DFT results

According to r2SCAN, the NaV3P3O12(101) surface [Ima2, no. 46] (terminated by V over O) has a work function of 3.1 eV.